DFT results

HSE06 ΔSCF on r²SCAN+rVV10 geometries predicts that a surface N atom (bonded to 2 H and Si, and to Nb of the adsorbate; donating an H bond to N; 0.1 Å above the adsorbate-free surface's top heavy atom) beside intact adsorbed NbCl5 on β-Si$_{3}$N$_{4}$(0001) termination carrying 6.0 NH$_{2}$ + 6.0 NH per nm² (adsorbate coverage of 0.67 per nm²) (remark: its lab check passed, but had no case like this) has a core-level N 1s binding energy (from the vacuum level of the adsorbate-free surface, calibrated to one measured line) of 402.82 eV and a core-level N 1s binding-energy shift (relative to the substrate's own line) of 2.39 eV.
r²SCAN ΔSCF on r²SCAN+rVV10 geometries predicts that an N atom (in C7H13N2Zr; bonded to 2 H and Zr; accepting an H bond from O) of the adsorbed product of the step O-Zr(C5H5)(NMe2)2* + NH3 → O-Zr(C5H5)(NH2)(NMe2)* + HNMe2 (earlier: ZrCp(NMe2)3 binds at O-H and loses NMe2 as HNMe2) on silanol-terminated SiO$_{2}$ (α-cristobalite, (101) face) with 4.9 single ≡Si–OH sites per nm² (adsorbate coverage of 0.61 per nm²) (remark: its lab check passed, but had no case like this; the product may have lower forms) has a core-level N 1s binding energy (from the vacuum level of the adsorbate-free surface, calibrated to one measured line) of 403.36 eV.